Computed values

Task: estimate the r2SCAN result for ScFe₆Ge₄(0001) (R-3m, No. 166) (6.5 Å film) (remark: not the ground state).
Answer: average nearest-neighbor distance 2.578 Å, height difference between the highest and lowest nuclei in the film 5.518 Å and minimum interatomic distance 2.541 Å

Task: estimate the HSE06 result for the (100) surface of RuCo2Ni3Al6 (P2/m) (12.1 Å film) (remark: doubtful).
Answer: E_vac − EF 4.5 eV

Task: estimate the r2SCAN result for TiNiAg (I4mm, No. 107).
Answer: lattice parameter along the a axis 3.169 Å and lattice parameter c 8.656 Å

Q: What does TM give for Pt₂NiZn(100) (I4/mmm, No. 139) (7.8 Å film)?
A: The E_vac − EF is 5.1 eV.

Task: estimate the PBEsol result for HfSn2GeO8 (Immm).
Answer: effective mass of electrons 0.26 m0

Q: What does HSE06 give for NaBeP(11-20) (P-6m2, No. 187) (3.7 Å film)?
A: The computed E_gap is 1.7 eV.

Q: What does HSE06 give for Mg₂CdO₃ (Cc, No. 9)?
A: The computed E_gap is 3.2 eV.

Q: What does r2SCAN+rVV10 give for a La dopant on a Zr site in C15 ZrCo₂ (1 in 8)?
A: The density of states within about 0.4 eV of the Fermi energy is 1.194 states/eV per atom.

Q: What does PBEsol+DMFT give for TaNbSi2P2 (P4mm)?
A: The largest lasting magnetic moment of any d shell in the paramagnetic regime is 0.044 μ_B, the largest equal-time local magnetic moment of any d shell is 1.696 μ_B and the quasiparticle mass renormalization is 1.025.

Q: What does DD-r2SCANH give for Na₂ZnGeO₄ (Pc, No. 7)?
A: The computed maximum bandgap in the neighbourhood of the Fermi energy is 6.482 eV and the computed energy gap between occupied and unoccupied states is 6.482 eV.

Task: estimate the PET-OMat-S (machine-learned potential) result for a Zn dopant on a W site in W₂B (ditungsten boride) (I4/mcm, No. 140) (1 in 16).
Answer: energy of substitution 1.4 eV

Task: estimate the AM05 result for a B dopant on an Al site in Zr₅AlSn₃ (P6₃/mcm, No. 193) (1 in 4).
Answer: density of states within about 0.4 eV of the Fermi energy 0.670 states/eV per atom